First-principles data

[hybrid DFT (HSE06)] SnC5Si2 [I-4]: calculated band gap = 1.8 eV
[hybrid DFT (HSE06)] CuMg3Zn2 intermetallic [Amm2]: calculated band gap = 0.0 eV
[HSEsol] AlIn4PAs4 [Imm2]: mean electron mass = 0.06 m_e
[DFT (PBEsol)] ordered NbAs0.25P0.75 [C2], (001) biaxial strain, ε = -0.75%: lowest optical phonon at the zone centre (negative if imaginary) = 146.5 cm⁻¹
[PBE0] CsCd4As3 [P4/mmm]: calculated smallest direct gap = 1.312 eV
[hybrid DFT (HSE06)] scheelite-type WBaO4 [I41/a], initially I41/a: calculated smallest direct gap = 6.305 eV
[DFT-LDA] MgCdSn2P4 (magnesium cadmium tin phosphide) [I-4]: energy of formation = -0.2 eV/atom
[hybrid DFT (HSE06)] ZnY2GeN4 [I-4]: calculated smallest direct gap = 3.395 eV
[r2SCAN+rVV10+SOC] Sn4Ru3IrLa2Ca2 [Fmm2]: density of states within about 0.4 eV of the Fermi level = 0.557 states/eV per atom, energy of mixing from CaLaRu2Sn2 and CaLaIr2Sn2 in the P4mm structure = -4.889 meV/atom
[SOGGA] Zn2Ba2O2SeTe [P3m1]: hole mass (harmonic mean over directions) = 0.316 m_e
[DFT-LDA] CaCu2Ga3 intermetallic [P6/mmm]: volume = 16 Å³/atom
[DFT (PBEsol)] InSn2 intermetallic [Fmmm]: volume = 26 Å³/atom
[hybrid DFT (HSE06)] Ta4Si2CN [P-3m1] (remark: doubtful: the k-mesh, or the interpolation on it, may be too coarse): density of states within about 0.2 eV of the Fermi level = 0.241 states/eV per atom
[DFT (r2SCAN)] Au2CuZn intermetallic [P4/mmm]: density = 14.44 g/cm³, mean distance to the nearest neighbour = 2.686 Å, lattice constant a = 3.081 Å, lattice constant c = 6.334 Å, mean distance from the Cu site to its 12 nearest neighbours = 2.813 Å
[PBEsol+DMFT] Ti2VZn intermetallic [P4/mmm]: largest lasting moment of a d shell in the paramagnet = 0.770 μB, largest instantaneous moment of a d shell = 2.052 μB, mass enhancement of the quasiparticles = 1.443
[DFT (r2SCAN)] BeZnTe2 (beryllium zinc telluride) [P-4m2]: mean electronic relative permittivity = 7.346, long-wavelength refractive index (mean over directions) = 2.710, birefringence (extraordinary less ordinary index) = 0.016